Simulation summary

HSEsol predicts that CdPdInBa [No. 160] has a lowest optical phonon at the zone centre (negative if imaginary) of 62.01 cm⁻¹.

DFT-LDA predicts that YAgTe2 [P2/m] has a calculated band gap of 0.33 eV.